{"formula": "an Al vacancy near the interface of Si3N4 on the polar faces of Al0.25Ga0.75N", "case": "3.9 Å into the Al0.25Ga0.75N from interface 2, the N face, (000-1), of Al0.25Ga0.75N against Si3N4, at a site bonded to 4 N", "xc": "HSE", "remark": "one site in one model; a nearby site is lower; a lower state of another sort isn't counted; this method missed its lab check", "vertical level above valence band of Al0.25Ga0.75N (charge -1 to -2) [eV]": 2.85, "relaxation energy after the vertical transition (charge -1 to -2) [eV]": 0.71, "vertical level above valence band of Al0.25Ga0.75N (charge -2 to -1) [eV]": 1.53, "relaxation energy after the vertical transition (charge -2 to -1) [eV]": 0.60, "mass-weighted displacement ΔQ between the charge states (-1/-2) [amu^½ Å]": 1.9}
{"formula": "amorphous multicomponent oxide with In, Ga and Zn cations in a mole ratio of 1:3:2", "case": "O atom (bonded to 1 In, 1 Ga and 1 Zn; to 1 In and 2 Zn without the defect; 3.52 Å from the defect) at interstitial H (charge -1; as a hydroxyl; nearest metals Zn at 2.3 Å, Zn at 2.4 Å, Ga at 2.6 Å, In at 2.6 Å and In at 3.0 Å)", "xc": "r²SCAN", "remark": "such values missed their lab check; a learned potential made the glass; metals trap two of the electrons, and in HSE06 such forms are almost never as stable as charge +1", "quadrupole coupling C_Q of ¹⁷O [MHz]": 3.57, "field-gradient asymmetry η": 0.68}
{"formula": "water interstitial (H2O or 2 OH) in amorphous In-Ga-Zn oxide of atomic ratio In:Ga:Zn = 1:2:1", "case": "at a site beside a void where it rests at charge 0 as two hydroxyls, with O bonded to Ga at 1.96 Å, Ga at 1.98 Å, and O bonded to In at 2.22 Å, In at 2.27 Å, In at 2.28 Å", "xc": "HISS", "remark": "a learned potential made the glass; not checked against measurements, and a related check on crystals missed; one site in one model; includes a lasting rearrangement of the glass", "energy as two hydroxyls less that as the whole molecule [eV]": -0.99}
{"formula": "(110) ZnF2 surface", "case": "ligand transfer F* + SnCl4 → Cl* + SnFCl3, which hands Cl to a top Zn atom (originally bonded to 5 F), 1.65 nm² cell", "xc": "transition-state theory on HSE06-D3(BJ)//r2SCAN+rVV10", "remark": "r2SCAN+rVV10 missed its lab check on barriers; a higher saddle may lie on the way; the products lie above the transition state", "log10 of the rate constant of crossing the barrier in s⁻¹ (from the adsorbed state, 150 °C)": 10.0, "log10 of the rate constant of crossing the barrier in s⁻¹ (from the adsorbed state, 250 °C)": 10.4, "log10 of the rate constant of crossing the barrier in s⁻¹ (from the adsorbed state, 350 °C)": 10.6}
{"formula": "clean TiN(100) surface", "case": "ordered monolayer of the thiol C6HF5S (R-SH → RS* + ½ H2, R = pentafluorophenyl)", "xc": "r2SCAN+rVV10 on rev-vdW-DF2 geometries", "remark": "this kind of calculation missed its lab check", "packing density with the lowest energy per molecule (out of 2.8, 3.2 and 3.74) [molecules/nm²]": 2.80}
{"formula": "3C-SiC", "sg": "F-43m", "case": "P on Si's site next to a vacancy of Si, in its lowest form at each charge", "xc": "r²SCAN", "remark": "not checked against measurements", "relaxation volume (charge -1, Fermi level at the valence band top) [Å³]": -0.1, "relaxation volume (charge -1, Fermi level at the conduction band bottom) [Å³]": 0.3, "slope of the formation energy with tensile biaxial strain in the (001) plane (charge -1, Fermi level at the valence band top, minimum over orientations) [meV/%]": -29, "slope of the formation energy with tensile biaxial strain in the (001) plane (charge -1, Fermi level at the valence band top, maximum over orientations) [meV/%]": 18, "slope of the formation energy with tensile strain under uniaxial stress along [110] (charge -1, Fermi level at the valence band top, minimum over orientations) [meV/%]": -49, "slope of the formation energy with tensile strain under uniaxial stress along [110] (charge -1, Fermi level at the valence band top, maximum over orientations) [meV/%]": 28}
{"formula": "TiAl", "sg": "P4/mmm", "case": "cleavage on the (110) plane, L10 structure, cut between atomic planes 1.41 Å apart, with Al outermost on one side and Ti on the other", "xc": "r²SCAN", "remark": "r2SCAN probably overstates the clean faces' magnetism", "traction (at a rigid opening of 0.15 Å) [GPa]": 10.7, "traction (at a rigid opening of 0.3 Å) [GPa]": 17.4, "traction (at a rigid opening of 0.45 Å) [GPa]": 20.7, "traction (at a rigid opening of 0.6 Å) [GPa]": 23.0, "traction (at a rigid opening of 0.75 Å) [GPa]": 23.7, "traction (at a rigid opening of 0.8 Å) [GPa]": 23.6}
{"formula": "the reaction CH3CHO* → CH3CO* + H* on Al/Cu-terminated η2-CuAl(001) (axes b < c < a)", "xc": "r2SCAN+rVV10//rev-vdW-DF2", "remark": "not checked against measurements", "reaction energy (each species adsorbed separately) [eV]": 0.46}
{"formula": "monoclinic ZrO2", "sg": "P21/c", "case": "Sr on Zr's site next to interstitial H, charge -1, atom: Sr with 7 O at 2.29 to 2.46 Å, part of the defect", "xc": "HSE06 ΔSCF on r2SCAN geometries", "remark": "such values missed their lab check, which had only other elements", "core-level Sr 3d binding-energy shift (relative to Sr on Zr's site at charge -2) [eV]": 0.34}
{"formula": "Ru (ruthenium metal)", "sg": "P63/mmc, no. 194", "case": "randomly distributed Ni_Ru substitutional defects, 12.0 per 100 lattice sites", "xc": "r2SCAN on PBEsol geometries", "density of states at the Fermi level [states/(eV atom)]": 0.86}
{"formula": "amorphous multicomponent oxide with In, Ga and Zn cations in a mole ratio of 2:1:1", "case": "O atom (bonded to 3 In and 1 Ga; 3.95 Å from the defect) at interstitial H (charge -1; as H on metal; nearest metals In at 1.8 Å, In at 1.9 Å, Zn at 2.7 Å, Zn at 3.0 Å and In at 3.2 Å)", "xc": "r²SCAN", "remark": "not checked against measurements; a learned potential made the glass; usually not the lowest form at this charge; without the cell's charged background, about 0.2 eV higher per unit of positive charge; with the core hole its sign may differ", "initial-state O 1s binding-energy shift (relative to its element's mean in the defect-free film) [eV]": -0.09, "initial-state O 1s binding-energy shift (relative to the same atom without the defect) [eV]": 0.01}
{"formula": "neutral complex [ReO3(C2H4O2)(OH)] in water", "case": "trigonal bipyramidal, singlet, ligand bound by 1 carboxyl O, protonated at carboxyl O; ligand, in any protonation state: acetate", "xc": "B3LYP-D4/C-PCM with 12 explicit outer waters", "mean bond length from Re to the ligand's carboxyl O [Å]": 2.423, "mean bond length from Re to oxo [Å]": 1.720, "mean bond length from Re to hydroxide [Å]": 1.844, "number of hydrogen bonds donated to the outer waters": 2, "number of hydrogen bonds accepted from the outer waters": 5}
{"formula": "near-interface arsenic vacancy at the Al2O3/In0.5Ga0.5As(001) interface with cation termination", "case": "7.9 Å into the In0.5Ga0.5As from interface 1, the upper cation-terminated (001) face of In0.5Ga0.5As against Al2O3, at a site bonded to 2 Ga + 2 In", "xc": "TASK", "remark": "one site in one model; a metastable level in HSE06; not converged with the cell's size; the same calculation in HSE06 missed its lab check", "transition level above valence band of In0.5Ga0.5As (0/-1) [eV]": 0.64}
{"formula": "β-Si3N4(0001) with 6.0 OH/nm² and 6.0 NH/nm²", "case": "band of the N-H stretch of hydrogen-bonded NH bonded to two Si (2 modes per cell) at the reacting site before the step O-H* + HfCl4 → O-HfCl3* + HCl, 1.5 nm² cell", "xc": "r2SCAN+rVV10", "mean length of the stretching bonds [Å]": 1.021, "Cartesian force constant between the bond's two atoms (along the bond) [eV/Å²]": 38.4, "hydrogen-bond length from H to O [Å]": 2.20}
{"formula": "CCCHCO(a) → CHCC(a) + CO(a) on the rhodium (100) surface", "xc": "RPBE//rev-vdW-DF2", "activation barrier from the adsorbed reactant [eV]": 0.49}
{"formula": "the aqueous half-reaction [Cu(H2P2O7)(H2O)5] + e⁻ ⇌ [Cu(H2P2O7)(H2O)2]⁻ + 3 H2O", "case": "ligand, in any protonation state: pyrophosphate", "xc": "ωB97M-V/SMD//B3LYP-D4 with 12 explicit outer waters", "remark": "the method's mean absolute error on like measurements is 0.19 V", "standard reduction potential vs SHE [V]": 0.09}
{"formula": "amorphous multicomponent oxide with In, Ga and Zn cations in a mole ratio of 1:4:1", "case": "Ga atom (bonded to 5 O; 3.41 Å from the defect) at interstitial H (charge -1; as H on metal; nearest metals Zn at 1.6 Å, Ga at 1.8 Å, Ga at 2.4 Å, Ga at 2.8 Å and Ga at 2.9 Å)", "xc": "r²SCAN", "remark": "such values missed their lab check; a learned potential made the glass; usually not the lowest form at this charge; includes a lasting rearrangement of the glass; the sign means little, as η is near 1", "quadrupole coupling C_Q of ⁷¹Ga [MHz]": 10.2, "field-gradient asymmetry η": 0.91}
{"formula": "amorphous Ta2O5 with an areal OH density of 4.7 groups/nm²", "case": "reaction O-AlEt2* + H2O → O-AlEt(OH)* + C2H6 (co-reactant's ligand exchange; following O-H* + AlEt3 → O-AlEt2* + C2H6; the grafted Al is bonded to one O and one OH of the surface), 1.27 nm² cell", "xc": "transition-state theory on rev-vdW-DF2//r2SCAN+rVV10", "remark": "r2SCAN+rVV10 missed its lab check on barriers; a lower path may exist; one patch of a glass that a learned potential made", "log10 of the rate constant of crossing the barrier in s⁻¹ (from the adsorbed state, 300 °C)": 5.6, "log10 of the rate constant of crossing the barrier in s⁻¹ (from the adsorbed state, 400 °C)": 6.7}
{"formula": "NiSi (nickel monosilicide)", "sg": "Pnma, no. 62", "case": "randomly distributed Mo_Ni substitutional defects, 6.2 per 100 lattice sites, or 12% of the Ni sites", "xc": "GGA-PBEsol", "remark": "a cell changed shape, which a film might not allow", "typical distance from Mo to the nearest Mo [Å]": 3.45, "typical distance from Mo to the nearest Ni [Å]": 2.70, "typical distance from Mo to the nearest Si [Å]": 2.40, "typical distance from Ni to the nearest Ni [Å]": 2.65, "typical distance from Ni to the nearest Si [Å]": 2.28, "typical distance from Si to the nearest Si [Å]": 2.59}
{"formula": "AlN(10-10) fully covered with Al–OH and N–H groups (one adsorbate per top-layer Al or N)", "case": "band of the bend of OH bonded to Al (mixed with the Al-O stretch of OH bonded to Al; 4 modes per cell) at the reacting site before the step O-H* + HfCl4 → O-HfCl3* + HCl, 0.9 nm² cell", "xc": "r2SCAN+rVV10", "remark": "not checked against measurements", "infrared intensity (per cell, field normal to the surface) [km/mol]": 62}
{"formula": "reaction Zr(cyclo[CCHCHCHCH])(CH3)2(Cp)* → Zr(CH3)2(Cp)* + cyclo[CCHCHCHCH]* on Si-terminated ZrSi2(021) (axes c < a < b)", "xc": "r2SCAN+rVV10//rev-vdW-DF2", "remark": "the same calculation in rev-vdW-DF2 missed its lab check; the path may rise further; only an estimate, as no saddle converged", "activation barrier from the adsorbed reactant [eV]": 1.48}
{"formula": "formation of rearranged FeI2(CO)⁺ from FeI2(CO)2 by electron impact in the gas phase (other products: CO + 2e⁻)", "xc": "CCSD(T)//ωB97X-D3(BJ)", "remark": "not checked against measurements; a ground state's spin is unsure", "thermochemical threshold energy at 0 K [eV]": 9.61}
{"formula": "(111) SrF2 surface", "case": "reaction Sr(CF3COO)* + F* + CF3COOH(g) → Sr(CF3COO)2* + HF(g) at a top Sr atom (originally bonded to 7 F), 1.29 nm² cell", "xc": "r2SCAN+rVV10", "remark": "not checked against measurements", "reaction energy of the ligand's uptake [eV]": -0.18}
{"formula": "bare β-Ga2O3(010)", "case": "ordered monolayer of the amine C18H39N (R-NH2 → RNH2*, R = octadecyl), 4.37 molecules per nm², 3 per cell", "xc": "BEEF-vdW on rev-vdW-DF2 geometries", "remark": "this kind of calculation missed its lab check; such changes were mostly too negative; includes a rearrangement of the surface", "change in work function on coating (the step in the vacuum level, with no band bending) [eV]": -2.46}